Computed values

| Formula | System | Functional | Mean internuclear distance r of the bonds taking part in the stretch [Å] |
|---|---|---|---|
| Q³ α-cristobalite SiO2(101) surface (4.9 SiOH nm⁻²) | band of the Si-O stretch of O bonded to Ru and Si (mixed with the bend of CH bonded to two C and Ru; C-C stretch of CH bonded to two C and Ru; 2 modes per cell) at the reacting site before the step O-Ru(C5H5)* + H2O → O-Ru(OH)* + CpH (earlier: RuCp2 binds at O-H and loses Cp as CpH), cell area 1.6 nm² | rev-vdW-DF2 | 1.605 |